Calculated properties

Formula	System	Functional	Remark	Free energy of reaction ΔGr (T = 25 °C) [kJ mol⁻¹]
aqueous reaction SiF3(OSiF3) + H2O → SiF3(OH) + SiF3(OH)	purely implicit solvation in pure water, undissociated molecules at 1 M	r2SCAN-D4/SMD//B3LYP-D4	checked against only a few measurements	-14.8